DFT results

formula, symmetry, system, theory, result
PtPd2Ge2(010), "Cmc2_1, No. 36", thickness t = 20.4 Å, vdW-DF-cx, density of states within about 0.2 eV of the Fermi energy 0.300 states/eV per atom
VTi2C3(100), "I4/mmm, No. 139", thickness t = 7.5 Å, GGA-PBEsol, surface energy 3.66 J/m^2
Ca4SrO5(010), "C2/m, No. 12", thickness t = 5.1 Å, HSE, electron affinity χ 1.44 eV
HgCd6Te7, "P1, No. 1", "Bi on the Te site (site 1 of 7), 1 out of 14", r²SCAN, a-axis lattice constant 4.593 Å; unit-cell parameter b 8.046 Å; cell parameter along the c axis 14.08 Å; average distance from the impurity site to the 4 nearest atoms 2.858 Å; ΔV_atom/V_atom 0.338 %
VRuCoGa, F-43m, -, GGA-PBEsol, minimum optical phonon frequency ω_min at the Γ point (imaginary modes negative) 198.5 cm^-1
Ag3Au12Pd, "P4/mmm, No. 123", -, SCAN, density of states within about 0.4 eV of the Fermi energy 0.306 states/eV per atom
TiAl3-type Pd3Ta, -, "Ti on the Pd site (site 1 of 2), 1 out of 27", PET-OMat-S (machine-learned potential), substitutional energy 0.73 eV
Ge3Si7C2, "Cm, No. 8", -, r2SCAN+rVV10, density of states within about 0.4 eV of the Fermi energy 0.053 states/eV per atom